r2SCAN predicts that Yb2BeSi2O7 (P-421m) has a net magnetization of 0.00 μB/atom.
In the lab, ZnGeAs2 (chalcopyrite, I-42d) shows a band gap of 1.15 eV (300 K). HSE06 gives ZnGeAs2 (P-4m2) a calculated band gap of 0.19 eV.
r2SCAN, averaged at 300 K predicts that SnIBr (Pnma) has a mean hole effective mass m_h* of 0.87 m₀.
r2SCAN+rVV10 gives (HF)3(OF2) (P1) (no spin) an average volume per atom of 10.7 Å^3/atom.
PBEsol predicts that Eu2SnCl6 (P-62m) has a Hubbard-I f-to-conduction-band excitation energy of 3.1 eV.
PBEsol predicts that PdSnS (P213) has a formation energy from the elements of -0.56 eV atom⁻¹.
G₀W₀@r2SCAN predicts that InHfTaN4 (Ima2) (start: r²SCAN) has a lowest direct r2SCAN+G0W0 bandgap of 1.70 eV and a minimum direct gap minus fundamental gap from G0W0 on top of r2SCAN of 0.00 eV.
r2SCAN+rVV10 gives LuCI (P2_1/c) a formation energy from the elements of -0.96 eV atom⁻¹.
r2SCAN+D3 gives BeCH4I2 (Ama2) a calculated lowest direct bandgap of 4.92 eV.
PBEsol, at 300 K with vibrations predicts that SmB2C2 (P4/mbm) has a V(300 K) from PBEsol including phonons of 10.57 Å^3/atom.
r2SCAN gives BaCN2 (I4/mcm) a net magnetization of 0.00 μB/atom.
r2SCAN predicts that Ac2Th2O6Te (Cmcm) has an electron density-of-states effective mass of 8.53 m₀, a minimum directional electron effective mass of 2.55 m₀, a CB to CB+1 separation ΔE at the CBM k-point of 0.33 eV, a valence-band DOS effective mass of 6.79 m₀, a smallest principal effective mass of holes of 0.42 m₀ and a separation ΔE between the top valence band and the next lower band at the hole band edge of 0.01 eV.
BSE on r2SCAN predicts that Li2HCl3 (R-3m) has a linear dichroism at the Li 1s absorption edge of 7.75 Mb and a BSE core-exciton binding energy of the first Li K-edge peak of 1.2 eV.
r2SCAN+rVV10 gives Si7PH7 (Pm) a calculated lowest direct bandgap of 2.19 eV.
r2SCAN gives NaZr3N4 (Pm-3m) a formation energy from the elements of -1.57 eV atom⁻¹.
r2SCAN gives MgAgSb (F-43m) a spectral width of the transparent region above the lowest plasmon frequency of 0.06 eV, a width of the photon-energy interval showing hyperbolic behaviour of 0.00 eV, a chroma C* of 8, a L* value of 72, an a* value of 1 and a colour coordinate b* of -8.
r2SCAN predicts that SrSc2S4 (Pnma) (temperature: 300) has a LTC in the direction of easiest heat flow at 300 K from the phonon Boltzmann equation at the r2SCAN level of 5.85 W/mK, a mean κ_lat at 300 K with no phonon–isotope scattering (r2SCAN phonon BTE) of 3.79 W/mK, a fractional four-phonon contribution to the inverse lifetime of heat-carrying phonons at 300 K from Boltzmann transport theory at the r2SCAN level of 5 % and a MFP below which phonons contribute 50% of κ_lat at 300 K (r²SCAN, BTE) of 22.4 nm.
r2SCAN gives RbVNF3 (P4mm) a net magnetization of 0.00 μB/atom.
r2SCAN+U gives Ni4FeO5 (I4/m) a net magnetization of 0.00 μB/atom.
PBEsol predicts that CaIr2Ge2 (I4/mmm) has a phonon-limited electrical resistivity at 300 K in the lowest-resistivity direction of 10.92 uOhm cm, a ρ_max/ρ_min over crystal directions of 1.88, a Ziman resistivity ρ_e-ph at T = 77 K of 2.70 uOhm cm, a phonon-limited TCR at 300 K of 0.36 % per K, a τ_Drude(300 K) of 16.8 fs and a plasma frequency (PBEsol) of 4.28 eV.
r2SCAN+rVV10 predicts that Sr2PtGaGe2 (P-6m2) has an average volume per atom of 24.4 Å^3/atom.
r2SCAN+rVV10 predicts that CsTaSeF4 (P4/m) has a calculated density of 5.26 g/cm3 and an E_coh of 5.09 eV atom⁻¹.
r2SCAN+rVV10 gives Na4CdP2 (R-3m) a formation energy from the elements of -0.44 eV atom⁻¹.
PBEsol predicts that Sc4SnCN2 (P3m1) has a phonon-limited electrical resistivity at 300 K in the lowest-resistivity direction of 14.07 uOhm cm, a ρ_max/ρ_min over crystal directions of 56.05 and an electrical resistivity of a square nanowire 8 nm wide at 300 K of 24.9 uOhm cm.
a learned potential, harmonic, on a structure that the potential relaxed and DFT didn't predicts that CaInSn (P6_3mc) has a lowest zone-center optical phonon frequency (MLIP, imaginary shown as negative) of 45 1/cm, a MLIP highest zone-center phonon frequency without the non-analytical correction of 180 1/cm, a lowest cell-doubling zone-boundary phonon frequency (MLIP, imaginary modes shown as negative) of -23 1/cm, a frequency of the most unstable phonon mode with a machine-learned interatomic potential (negative, or 0 if all modes are stable) of -23 1/cm and a maximum phonon frequency (machine-learning potential) of 187 1/cm.
DD-r2SCANH with spin-orbit coupling predicts that BaZnB2O5 (C2) has a calculated band gap of 7.38 eV.
r2SCAN, of the electrons alone, at long wavelengths predicts that Au3N (Pm-3m) has an index of refraction (n) of 3.230 and a refractive index anisotropy (Δn) of 0.000.
G₀W₀@r2SCAN predicts that RbGeBr3 (R3m) (start: r²SCAN) has a lowest direct r2SCAN+G0W0 bandgap of 1.85 eV and a minimum direct gap minus fundamental gap from G0W0 on top of r2SCAN of 0.00 eV.
r2SCAN predicts that SrNi2P4 (Fddd) has an average volume per atom of 16.7 Å^3/atom.
r2SCAN+rVV10 predicts that NbSe2IBr (Cm) has a net magnetization of 0.00 μB/atom.
r2SCAN gives LaInSb2 (Cmcm) a room-temperature resistivity of 32.1 uOhm cm.
r2SCAN+rVV10 gives In3AsSe3 (Cm) an E_hull (compound itself excluded from the hull) of 0 meV/atom.